Simulation summary

With HSE06, we obtain for a-In-Al-O (In:Al = 2:1) containing an H_i defect (remark: a learned potential made the glass; probably too shallow; leaves out levels buried in the valence band) a standard deviation over sites of the filled Kohn-Sham level of H (charge -1) of 0.20 eV.